Calculated properties

gaseous Ru(Me-amd)(CO)2 (name: dicarbonyl(N,N'-dimethylacetamidinato)ruthenium) was studied in G0W0@ωB97X-D3(BJ)//ωB97X-D3(BJ) (remark: not checked against measurements), where its negative of the energy of occupied level 25 relative to vacuum, counted from the highest, degenerate levels grouped equals 29.1 eV and its negative of the energy of occupied level 26 relative to vacuum, counted from the highest, degenerate levels grouped equals 34.1 eV.